[DFT-r2SCAN] Y₂Ru₃ in Cmce, #64: reflectance (450 nm) = 58 %, reflectance (550 nm) = 56 %, reflectance (633 nm) = 56 %, reflectance (650 nm) = 57 %
[DFT-r2SCAN] Sr3Pt7Au2 in R-3m: reflectance (450 nm) = 53 %, reflectance (550 nm) = 60 %, reflectance (633 nm) = 61 %, reflectance (650 nm) = 61 %